formula & symmetry & system & theory & remark & result \\
\hline
monoclinic ZrO2 & P21/c & Ga on Zr's site next to interstitial F, charge -1, spin 1/2, about C1 symmetry & HSE06 & this charge is never the stable one & net spin on all the F atoms 0.00 electrons; net spin on all the Ga atoms 0.00 electrons; net spin on all the O atoms 1.04 electrons; net spin on all the Zr atoms -0.04 electrons \\
wurtzite GaN & P63mc & Sn on Ga's site next to interstitial F, charge +1, spin 1/2, about C1 symmetry & PBEsol on HSE06 geometries & - & net spin on all the F atoms 0.07 electrons; net spin on all the Ga atoms 0.01 electrons; net spin on all the N atoms 0.92 electrons; net spin on all the Sn atoms 0.00 electrons \\